*RuO$_4$ → *RuO$_3$ + *O on NH*-precovered Ru(0001), 5.9 NH* nm⁻², supercell area of 1.02 nm² by harmonic transition-state theory on rev-vdW-DF2 (remark: this method missed its lab check on clean surfaces' barriers; may be too fast, as any rise to the separated fragments isn't counted) -> log10 of the unblocked reaction probability per gas-surface encounter at 300 °C (no blocking by the layer) 0.0
a Si dangling bond (backed by three Si) near the interface of HfSiO4 on Si(001), 0.6 Å into the Si from interface 2, the lower (001) face of Si against HfSiO4 by HSE06 (remark: one site in one model; this method failed its lab check) -> E(+1/0) − E$_V$, with E$_V$ of Si 0.09 eV, distance of the (+1/0) trap level below E$_C$ of Si 1.04 eV, (+1/0) charge transition level above the VBM of amorphous HfSiO$_4$ 3.42 eV, thermodynamic transition level (+1/0), energy below the conduction band minimum of amorphous HfSiO$_4$ 2.48 eV, E(0/-1) − E$_V$, with E$_V$ of Si 0.85 eV, distance of the (0/-1) trap level below E$_C$ of Si 0.27 eV
amorphous multicomponent oxide with In, Ga and Zn cations in a mole ratio of 1:1:4, O atom (neighbours Ga at 1.85 Å (which has 4 O), Zn at 1.99 Å (4 O), Zn at 2.06 Å (4 O), Zn at 2.40 Å (4 O); 2.82 Å from the defect) at an O vacancy (charge 0; the missing O was bonded to 2 Ga and 1 Zn; nearest metals Ga at 1.4 Å, Ga at 1.6 Å, Zn at 1.7 Å, Ga at 3.1 Å and Ga at 3.5 Å) by r2SCAN with half a core hole (remark: such values missed their lab check; a learned potential made the glass) -> O K-edge XAS onset shift vs. the same atom in the defect-free structure -0.27 eV, centre-of-gravity shift of the O K-edge absorption spectrum with respect to the same atom in the defect-free cell -0.19 eV
polar orthorhombic (Pca21) ZrO$_2$ with Sn on 25% of the cation sites, fully relaxed, one Zr$_{24}$Sn$_8$O$_{64}$ special quasirandom structure (SQS), single-domain, x_1 along the long axis and x_3 along P, with P referenced to fluorite by r2SCAN+rVV10 -> frozen-ion piezoelectric stress coefficient e33 0.51 C/m2, ion-relaxation contribution to e33 -3.62 C/m2, C33 (clamped-ion) 422 GPa
aqueous conversion of [Ni(C3H2O4)2(H2O)2]²⁻ (octahedral, triplet, ligand bound by 4 carboxyl O) to [Ni(C3H2O4)2(H2O)3]²⁻ (octahedral, triplet, ligand bound by 3 carboxyl O), balanced by liquid water; ligand, in any protonation state: malonate by LC-ωPBE-D3(BJ)/SMD//B3LYP-D4 with no outer waters (remark: not checked against measurements) -> standard-state Gibbs free energy change (25 °C) 28.5 kJ/mol
dissociation of adsorbed MoOCl$_4$ into adsorbed MoOCl$_3$ and Cl on Mo/N-terminated β-Mo$_2$N(001) by harmonic transition-state theory on optB88-vdW//rev-vdW-DF2 (remark: the same calculation in rev-vdW-DF2 missed its lab check on barriers; it probably has a faster way to split) -> log10 of the forward rate constant in s⁻¹ at 200 °C 11.8, log10 of the forward rate constant in s⁻¹ at 300 °C 12.0, log10 of the forward rate constant in s⁻¹ at 400 °C 12.1, log10 of the reverse rate constant in s⁻¹ at 300 °C, per site at unit coverages 3.3, log10 γ at 300 °C, γ = reaction probability per gas-surface collision 0.0
the reaction cyclo[CCCHCHCHCHCHCH]* → CHCHCHCHCCCHCH* on Si-terminated IrSi(011) (axes b < a < c) by optB88-vdW//rev-vdW-DF2 (remark: the same calculation in rev-vdW-DF2 missed its lab check) -> activation energy (E$_a$) relative to the adsorbed reactant state 1.26 eV
thermal ALD of MoSi2 on Si-terminated tetragonal MoSi2(112) from Mo(N(CH3)2)4, then Si2H6, doses: 10 Pa for 2 s then 100 Pa for 10 s, with 5 s purges by a mean-field microkinetic model on optB88-vdW//rev-vdW-DF2 (worse than guessing on published processes) (remark: this model missed its lab check; growth from the precursor alone may be false; the model has no sink for the precursor's carbon, so any that stays limits growth; saturation is unsure, as dense layers rebuild the surface; unlimited, CVD-like growth from an endless supply of gas, with solid Mo2C favoured) -> net growth per cycle of molybdenum at a deposition temperature of 400 °C 1800 atoms/nm², net growth per cycle of silicon at a deposition temperature of 400 °C 2800 atoms/nm²
104° asymmetric (2 $\bar{3}$ 5)/($\bar{1}$ 0 $\bar{1}$) grain boundary in NiSi (structure type MnP) decorated with C interstitials, site 3 of 147, sorted from most to least stable with an ML potential, 0.79 solute atoms nm⁻² by r2SCAN + Landauer transport (remark: this method missed its lab check on pure metals' clean boundaries; may depend on the cell's size; may not be converged) -> additional specific resistance due to the solute -0.102 fΩ m², specific resistance (resistance × area) 1.83 fΩ m², average reflection probability R for electrons incident from the (2 $\bar{3}$ 5) grain 50.6 %, average reflection probability R for electrons incident from the ($\bar{1}$ 0 $\bar{1}$) grain 54.2 %, Landauer–Büttiker conductance per unit area 0.2855 ×10¹⁵ S/m²
cyclo[C(CH$_2$CH$_3$)CH$_2$CH$_2$CH$_2$CH$_2$CH]* → cyclo[C(CH$_2$CH$_3$)CH$_2$CH$_2$CH$_2$CHCH]* + H* on Mo(111) by harmonic transition-state theory on optB88-vdW//rev-vdW-DF2 (remark: the same calculation in rev-vdW-DF2 missed its lab check on barriers) -> log10 of the forward rate constant in s⁻¹ at 200 °C 11.8, log10 of the forward rate constant in s⁻¹ at 300 °C 12.0, log10 of the forward rate constant in s⁻¹ at 400 °C 12.1, log10 of the reverse rate constant in s⁻¹ at 300 °C, per site at unit coverages 6.5, log10 γ at 300 °C, γ = reaction probability per gas-surface collision 0.0
neutral loss of CF$_3$ on electron ionization of gas-phase Si(CF$_3$)$_3$ (giving rearranged Si(CF$_3$)$_2$⁺ + 2e⁻) by ωB97M-V//ωB97X-D3(BJ) (remark: not checked against measurements) -> thermochemical onset at 0 K 10.12 eV
amorphous In-Ga-Zn oxide (In:Ga:Zn = 4:2:3), O atom (bonded to 1 In, 1 Ga and 1 Zn; 3.20 Å from the defect) at interstitial H (charge +1; as a hydroxyl; nearest metals Zn at 2.4 Å, Zn at 2.5 Å, Zn at 2.6 Å, In at 2.8 Å and In at 3.6 Å) by r2SCAN (remark: not checked against measurements; a learned potential made the glass; includes a lasting rearrangement of the glass; without the cell's charged background, about 0.2 eV higher per unit of positive charge; with the core hole its sign may differ) -> O 1s binding energy shift without final-state effects, relative to the O average in the defect-free film -0.06 eV, initial-state ΔBE(O 1s) vs. the same atom without the defect -0.14 eV
the gas-phase silylation BCl3 + Si2Cl6 → BCl2SiCl3 + SiCl4 by PW6B95-D3(BJ)//ωB97X-D3(BJ) (remark: not checked against measurements) -> enthalpy of reaction at 298 K 1.2 kJ/mol
amorphous InGaZnO$_4$ quenched at 270 K/ps, Ga atom (bonded to 5 O; 2.45 Å from the defect) at interstitial H (charge -1; as a hydroxyl; nearest metals Zn at 2.4 Å, Ga at 2.4 Å, Ga at 2.5 Å, In at 2.7 Å and Zn at 2.7 Å) by r2SCAN (remark: not checked against measurements; a learned potential made the glass; the structure isn't a minimum in HSE06; it may ionize in a larger cell; metals trap two of the electrons, and in HSE06 such forms are almost never as stable as charge +1; without the cell's charged background, about 0.2 eV higher per unit of positive charge; with the core hole its sign may differ) -> Ga 1s binding energy shift without final-state effects, relative to the Ga average in the defect-free film 0.10 eV, initial-state ΔBE(Ga 1s) vs. the same atom without the defect 0.25 eV
an adlayer of CH on N/Ti-terminated TiN(100), 1.07 nm² cell by RPBE//rev-vdW-DF2 (remark: not checked against measurements) -> mean energy of formation per adsorbate from CH$_4$(g) and H$_2$(g) at 0.9 per nm² 2.87 eV, mean energy of formation per adsorbate from CH$_4$(g) and H$_2$(g) at 3.7 per nm² 2.86 eV, mean energy of formation per adsorbate from CH$_4$(g) and H$_2$(g) at 5.6 per nm² 2.88 eV, mean energy of formation per adsorbate from CH$_4$(g) and H$_2$(g) at 7.5 per nm² 2.90 eV, mean energy of formation per adsorbate from CH$_4$(g) and H$_2$(g) at 9.3 per nm² 2.96 eV, mean energy of formation per adsorbate from CH$_4$(g) and H$_2$(g) at 11.2 per nm² 3.00 eV
amorphous multicomponent oxide with In, Ga and Zn cations in a mole ratio of 3:1:2, O atom (bonded to 1 In and 2 Zn; 3.61 Å from the defect) at interstitial H (charge -1; as a hydroxyl; nearest metals Zn at 2.4 Å, Zn at 2.4 Å, Zn at 2.5 Å, In at 2.8 Å and In at 2.9 Å) by HSE06 on r2SCAN geometries (remark: such values missed their lab check; a learned potential made the glass; metals trap two of the electrons, and in HSE06 such forms are almost never as stable as charge +1) -> ¹⁷O quadrupole coupling constant (C_Q) 2.89 MHz
(0001)-oriented wurtzite Al$_{0.67}$Sc$_{0.33}$N between shorted (111)-oriented aluminum electrodes, 8 cation planes thick, ordered alloy with zigzag chains of the rarer cation, fcc Al strained to fit the film, abrupt single-domain model, with 2/3 N added for each outermost cation at its top interface, at the bottom electrode by PBEsol with a finer k-mesh on r2SCAN+rVV10 geometries (remark: the same calculation in r2SCAN+rVV10 missed its lab check; an electrode reconstructed; includes any change in the interface's bonding) -> change in the interfacial barrier E$_C$ − E$_F$ on ferroelectric switching (P away from minus toward the electrode) -0.07 eV
clean (111) surface of copper, reaction [C2H5O]* + Ru(EtCp)2 → EtCp* + [C2H5O]Ru(EtCp) (Ru(EtCp)2 = bis(ethylcyclopentadienyl)ruthenium) at a full inhibitor layer of ethanol (bound by EtOH → C2H5O* + ½ H2; 4.7 per nm²), less one molecule per cell,, surface cell area 1.48 nm² by rev-vdW-DF2//r2SCAN+rVV10 (remark: not checked against measurements; a lower path may exist; an inhibitor lifts off the surface, over an unknown barrier; from a constrained structure, not a true saddle) -> transition-state energy referenced to the reactants at infinite separation 2.02 eV, barrier height measured from the adsorbed state 2.66 eV
gaseous GeClBr3, name: tribromochlorogermane by ωB97M-V//ωB97X-D3(BJ) -> vertical ionization energy 10.96 eV
amorphous multicomponent oxide with In, Ga and Zn cations in a mole ratio of 2:1:2, O atom (bonded to 3 In and 1 Zn at 1.93 to 2.34 Å), melt-quench model no. 4, without defects by HSE06 on r2SCAN geometries (remark: such values missed their lab check; a learned potential made the glass) -> ¹⁷O quadrupole coupling constant (C_Q) -1.29 MHz
the gas-phase reaction SnMe3Et → SnMe2Et + Me by ωB97M(2)//PBE0-D3(BJ) -> enthalpy of bond dissociation at 298 K 297.5 kJ/mol
gaseous tetramethoxotitanium (Ti(OMe)4), Ti atom (bonded to 4 O), single molecule in vacuum by r2SCAN ΔSCF on r2SCAN+rVV10 geometries (remark: less sure for a transition metal in a compound) -> Ti 2p3/2 BE shift from Ti with 4 bonded Cl neighbors in TiCl$_4$ vapor -2.31 eV, Ti 2p3/2 CLS in the initial-state approximation, relative to Ti bonded to 4 Cl in an isolated TiCl$_4$ molecule -2.59 eV, final-state component ΔE$_{final}$ of the Ti 2p3/2 shift from Ti bonded to 4 Cl in TiCl$_4$ gas 0.28 eV
AlH3(NMe3) adsorbed on bare Rh(111), associative (non-dissociative) adsorption at 1.01 nm⁻² by vdW-DF2 (remark: the same calculation in r2SCAN+rVV10 missed its lab check; partly dissociated, with a bond stretched by over 18%) -> adsorption energy, negative when adsorption is favourable -2.69 eV
clean (110) surface of tungsten, reaction C2H5O* + H2 → EtOH + H* at a full inhibitor layer of ethanol (bound by EtOH → C2H5O* + ½ H2; 6.7 per nm²), surface cell area 1.48 nm², p = 10 Pa by transition-state theory on optB88-vdW//r2SCAN+rVV10 (remark: r2SCAN+rVV10 missed its lab check on layers' densities and losses; a barrierless path may exist; the loss may only thin the layer; the saddle may be that of another motion) -> log10 of the net rate per site in s⁻¹ at 150 °C, ignoring competing reactions -6.4, log10 of the net rate per site in s⁻¹ at 250 °C, ignoring competing reactions -2.7, log10 of the net rate per site in s⁻¹ at 350 °C, ignoring competing reactions -1.0, log10 of the net rate per site in s⁻¹ at 450 °C, ignoring competing reactions -0.3